Task: estimate the r2SCAN+rVV10 result for a Si atom (bonded to 2 Cl and Si, and to 2 O of the surface) of intact adsorbed Si2Cl6 on hydroxylated monoclinic ZrO2 (-111) facet with 4.5 μ-OH groups per nm² (adsorbed at an areal density of 0.75/nm²) (remark: partly dissociated, with a bond stretched by over 18%; a bond of the surface opens).
Answer: length of the shortest silicon–chlorine bond 2.21 Å, longest Si–Cl bond length 2.25 Å, d_Si-Si 2.39 Å, d_min(Si_ads–O_surf) 1.73 Å, longest adsorbate–surface Si–O bond 1.76 Å and height h above the top non-H atom of the adsorbate-free slab 1.1 Å

Task: estimate the r2SCAN+rVV10 result for a Si atom (in Cl4Si2; bonded to 3 Cl and Si) of the adsorbed product of the step N-Si(SiCl3)Cl2* + H → N-Si(SiCl3)Cl* + HCl (earlier: Si2Cl6 binds at N-H and loses Cl as HCl; SiCl3 = trichlorosilyl) on β-Si3N4(0001) (6.0 NH2/nm², 6.0 NH/nm²) (adsorbed at an areal density of 0.67/nm²) (remark: the product may have lower forms).
Answer: length of the shortest silicon–chlorine bond 2.04 Å, longest Si–Cl bond length 2.06 Å, d_Si-Si 2.36 Å and height h above the top non-H atom of the adsorbate-free slab 3.1 Å